crystal	symmetry	experiment	theory	remark	net magnetic moment μ [Bohr magnetons per atom]
rock salt neodymium mononitride	-	saturation moment per atom = 1.55 μB (NaCl type, 0 K)	DFT-r2SCAN	4f moments left out	0.00
OsIr2Al2Ge5	I4/mmm	-	DFT-r2SCAN	-	0.00
Mn2Fe3Pd3	P-4m2, no. 115	-	DFT-r2SCAN	-	2.30
Nd3Ni2Ta3O14	C2, no. 5	-	r2SCAN+U	4f moments left out	0.00
Cu2HgZn2Si2Te8	P-4, no. 81	-	DFT-HSE06	-	0.00
Zn3BeS4	I-42m	-	DFT-r2SCAN	-	0.00
Sc3HfN4	P6_3/mmc, no. 194	-	DFT-r2SCAN	-	0.00
ordered Ba0.5Ca0.5Ir2	F-43m, no. 216	-	DFT-r2SCAN	-	0.16
BiNb3S6	P6_322, no. 182	-	DFT-r2SCAN	-	0.00
ScMg3P3	R3m, no. 160	-	DFT-HSE06	-	0.00
CaRh3Ga2	P6/mmm	-	DFT-r2SCAN	-	0.00
LiCuFeSnS4	I-4, no. 82	-	r2SCAN+U	-	0.00
gamma-CuI	F-43m	-	DFT-r2SCAN	-	0.00
Cs2BiSb	P2_1/c, no. 14	-	DFT-r2SCAN	-	0.00
Cu3Se4	R-3m, no. 166	-	optB86b-vdW	-	0.00
Ca3LaO4	R-3m, no. 166	-	DFT-r2SCAN	-	0.00
Ti4SiAs3	P-6m2, no. 187	-	DFT-r2SCAN	-	0.00
Y2ZrN2F2	R-3m, no. 166	-	r2SCAN+D4	-	0.00
Zn3InGe4O12	R3	-	DFT-r2SCAN	-	0.00
InS (indium(II) sulfide)	Pnma, no. 62	-	r2SCAN+rVV10	-	0.00
Pt2ThSe4	P4/mnc, no. 128	-	DFT-r2SCAN	-	0.00
Cs2CaTe2	Cmc2_1, no. 36	-	r2SCAN+rVV10	-	0.00
Ag2CuAsS4	Pc, no. 7	-	DFT-HSE06	-	0.00
Hf2MoTe2	I4/mmm, no. 139	-	r2SCAN+rVV10	-	0.00